Calculated properties

B3 (zinc blende) Al₀.₆₇Sc₀.₃₃N substitutionally doped with 4.17 cation% Zn and 4.17 anion% O (stress-free, one quasi-random Al30Sc16Zn2N46O2 cell) was studied in r2SCAN+rVV10, where its average Bader charge per Al atom equals 2.48 e, its average Bader charge per Sc atom equals 1.87 e, its average Bader charge per Zn atom equals 1.05 e, its average Bader charge per N atom equals -2.25 e and its average Bader charge per O atom equals -1.51 e.

Al₀.₇₅Sc₀.₂₅N in the sodium chloride structure with Si occupying 2.08% of the cation positions and C occupying 2.08% of the anion positions (stress-free, one quasi-random Al35Sc12SiCN47 cell) was studied in r2SCAN+rVV10, where its average Bader charge per Al atom equals 2.53 e, its average Bader charge per Sc atom equals 1.89 e, its average Bader charge per Si atom equals 2.98 e, its average Bader charge per N atom equals -2.37 e and its average Bader charge per C atom equals -2.77 e.

(Zn, Si) co-doped layered hexagonal Al₀.₆₇Sc₀.₃₃N with 4.17% Zn and 4.17% Si on the cation sites, layers held flat (stress-free, one quasi-random Al28Sc16Si2Zn2N48 cell) was studied in r2SCAN+rVV10, where its average Bader charge per Al atom equals 2.51 e, its average Bader charge per Sc atom equals 1.88 e, its average Bader charge per Si atom equals 3.11 e, its average Bader charge per Zn atom equals 1.09 e and its average Bader charge per N atom equals -2.27 e.

polar o-ZrO₂ co-doped with cation-site Al (6.25%) and anion-site H (3.12%) (stress-free, one quasi-random Zr30Al2O62H2 cell) was studied in r2SCAN+rVV10, where its average Bader charge per Al atom equals 2.60 e, its average Bader charge per Zr atom equals 2.68 e, its average Bader charge per O atom equals -1.36 e and its average Bader charge per H atom equals -0.60 e.

Within r2SCAN+rVV10, aluminum and tungsten co-doped o-Hf₀.₅Zr₀.₅O₂ (Pbcn), dopant contents 12.5% Al and 6.25% W of cation sites (stress-free, one quasi-random Hf13Zr13Al4W2O64 cell) is found to have an average Bader charge per Al atom of 2.60 e, an average Bader charge per Hf atom of 2.73 e, an average Bader charge per Zr atom of 2.69 e, an average Bader charge per W atom of 3.16 e and an average Bader charge per O atom of -1.36 e.

zinc blende Al₀.₇₅Sc₀.₂₅N co-doped with 8.33% Zn and 8.33% Hf on the cation sites (stress-free, one quasi-random Al28Sc12Hf4Zn4N48 cell) was studied in r2SCAN+rVV10, where its average Bader charge per Al atom equals 2.48 e, its average Bader charge per Sc atom equals 1.87 e, its average Bader charge per Zn atom equals 1.05 e, its average Bader charge per Hf atom equals 2.28 e and its average Bader charge per N atom equals -2.19 e.

(Mg, Si) co-doped layered hexagonal Al₀.₆₇Sc₀.₃₃N with 4.17% Mg and 4.17% Si on the cation sites, layers held flat (stress-free, one quasi-random Al28Sc16Si2Mg2N48 cell) was studied in r2SCAN+rVV10, where its average Bader charge per Al atom equals 2.51 e, its average Bader charge per Sc atom equals 1.88 e, its average Bader charge per Si atom equals 3.10 e, its average Bader charge per Mg atom equals 1.70 e and its average Bader charge per N atom equals -2.29 e.

Within r2SCAN+rVV10, AlN in the NaCl (B1) structure containing 12.5% lithium and 25% silicon on the metal sites (stress-free, one quasi-random Al30Si12Li6N48 cell) is found to have an average Bader charge per Al atom of 2.54 e, an average Bader charge per Li atom of 0.87 e, an average Bader charge per Si atom of 3.15 e and an average Bader charge per N atom of -2.48 e.

Within r2SCAN+rVV10, AlN in the NaCl (B1) structure containing 25% beryllium and 25% titanium on the metal sites (stress-free, one quasi-random Al24Be12Ti12N48 cell) is found to have an average Bader charge per Al atom of 2.54 e, an average Bader charge per Ti atom of 2.09 e, an average Bader charge per Be atom of 1.74 e and an average Bader charge per N atom of -2.23 e.

(B, Gd) co-doped layered hexagonal AlN with 8.33% B and 8.33% Gd on the cation sites, layers held flat (stress-free, one quasi-random Al40B4Gd4N48 cell) was studied in r2SCAN+rVV10, where its average Bader charge per Al atom equals 2.51 e, its average Bader charge per B atom equals 2.23 e, its average Bader charge per Gd atom equals 1.86 e and its average Bader charge per N atom equals -2.43 e.

Within r2SCAN+rVV10, AlN in the NaCl (B1) structure containing 12.5% strontium and 12.5% titanium on the metal sites (stress-free, one quasi-random Al36Sr6Ti6N48 cell) is found to have an average Bader charge per Al atom of 2.50 e, an average Bader charge per Ti atom of 2.04 e, an average Bader charge per Sr atom of 1.41 e and an average Bader charge per N atom of -2.31 e.

Within r2SCAN+rVV10, zinc blende AlN with Si on 2.08% of the cation sites and C on 2.08% of the anion sites (stress-free, one quasi-random Al47SiCN47 cell) is found to have an average Bader charge per Al atom of 2.49 e, an average Bader charge per Si atom of 3.07 e, an average Bader charge per N atom of -2.49 e and an average Bader charge per C atom of -3.03 e.

Within r2SCAN+rVV10, (Zn, Zr) co-doped layered hexagonal AlN with 8.33% Zn and 8.33% Zr on the cation sites, layers held flat (clamped to the wurtzite phase's (0001) plane at 0% biaxial strain, one quasi-random Al40Zn4Zr4N48 cell) is found to have an average Bader charge per Al atom of 2.52 e, an average Bader charge per Zn atom of 1.12 e, an average Bader charge per Zr atom of 2.29 e and an average Bader charge per N atom of -2.38 e.

Al₀.₆₇Sc₀.₃₃N in the NaCl (B1) structure containing 2.08% calcium and 2.08% silicon on the metal sites (stress-free, one quasi-random Al30Sc16SiCaN48 cell) was studied in r2SCAN+rVV10, where its average Bader charge per Al atom equals 2.52 e, its average Bader charge per Sc atom equals 1.89 e, its average Bader charge per Ca atom equals 1.36 e, its average Bader charge per Si atom equals 3.09 e and its average Bader charge per N atom equals -2.30 e.